First-principles data

- orthorhombic NiLuC2 (Amm2, No. 38): DFT-PBEsol (remark: not checked against measurements; the lattice has imaginary phonons at 295 K in one or more functionals) AFS (sum of spin-up and spin-down) 14.9 Å⁻², vF (Fermi-surface average) 4.57 ×10⁵ m/s, g(EF), electronic density of states per atom at the Fermi level 0.248 states/(eV atom)
- Mn5Si3-type Zr5Si3 (P63/mcm), r2SCAN structure: r2SCAN + SOC Sharvin conductance per unit area through the (0001) plane 0.337 ×10¹⁵ S/m², Sharvin conductance per unit area through the (10-10) plane 0.233 ×10¹⁵ S/m², Sharvin conductance per unit area through the (11-20) plane 0.234 ×10¹⁵ S/m², Sharvin conductance per unit area through the (10-11) plane 0.319 ×10¹⁵ S/m²